{"compound": "LiSr15(O2)16", "space_group": "No. 1", "system": "(010)-oriented surface", "method": "r2SCAN", "specific surface energy [J m⁻²]": 0.6}
{"compound": "strontium niobium oxide (Sr7Nb2O12)", "space_group": "No. 13", "system": "(11-1)-oriented surface", "method": "r2SCAN", "specific surface energy [J m⁻²]": 0.9}
{"compound": "Sr2Ca7(O2)(OH)16", "space_group": "No. 12", "system": "(001)-oriented surface", "method": "r2SCAN", "specific surface energy [J m⁻²]": 0.1}
{"compound": "Ru2TaSn intermetallic", "space_group": "No. 139", "system": "(213)-oriented surface", "method": "r2SCAN", "specific surface energy [J m⁻²]": 1.9}
{"compound": "potassium zinc selenide (K2ZnSe2)", "space_group": "No. 72", "system": "(100)-oriented surface", "method": "r2SCAN", "specific surface energy [J m⁻²]": 0.3}
{"compound": "thallium zinc oxide (Tl2ZnO2)", "space_group": "No. 72", "system": "(121)-oriented surface", "method": "r2SCAN", "remark": "perhaps lowered by a distortion", "specific surface energy [J m⁻²]": 0.1}
{"compound": "NiPt intermetallic", "space_group": "No. 194", "system": "(10-12)-oriented surface", "method": "r2SCAN", "specific surface energy [J m⁻²]": 1.8}
{"compound": "silver copper vanadium oxide (Ag9Cu3V4O16)", "space_group": "No. 1", "system": "(12-2)-oriented surface", "method": "r2SCAN", "specific surface energy [J m⁻²]": 0.5}
{"compound": "gadolinium indium gallium selenide (GdIn6GaSe20)", "space_group": "No. 4", "system": "(10-1)-oriented surface", "method": "r²SCAN+rVV10", "specific surface energy [J m⁻²]": 0.2}
{"compound": "ordered Mg0.9375Zn0.0625O", "space_group": "No. 216", "system": "(110)-oriented surface", "method": "r2SCAN", "remark": "perhaps lowered by a distortion", "specific surface energy [J m⁻²]": 0.5}
{"compound": "TiFe4Co4 intermetallic", "space_group": "No. 139", "system": "(110)-oriented surface", "method": "r2SCAN", "specific surface energy [J m⁻²]": 2.5}
{"compound": "Fe3Sn4 intermetallic", "space_group": "No. 12", "system": "(112)-oriented surface", "method": "r2SCAN", "specific surface energy [J m⁻²]": 1.0}
{"compound": "BaSrScGaSnO3", "space_group": "No. 129", "system": "(100)-oriented surface", "method": "r2SCAN", "specific surface energy [J m⁻²]": 0.8}
{"compound": "praseodymium protactinium oxide (PrPa2O6)", "space_group": "No. 164", "system": "(01-13)-oriented surface", "method": "r2SCAN", "specific surface energy [J m⁻²]": 1.1}
{"compound": "K3Ti8Sb6Te4", "space_group": "R-3m", "system": "(0001) surface", "method": "r²SCAN+rVV10", "specific surface energy [J m⁻²]": 0.3}
{"compound": "LiMgNi3Al2", "space_group": "I4mm", "system": "(001) surface, no spin", "method": "r2SCAN", "specific surface energy [J m⁻²]": 0.5}